Computed values

At the DFT (r2SCAN) level, Sc2NiGa (P4/mmm) shows a cell parameter a of 3.238 Å, a c lattice constant of 6.562 Å, a ρ$_{calc}$ of 5.268 g/cm^3 and a mean nearest-neighbour distance of 2.784 Å.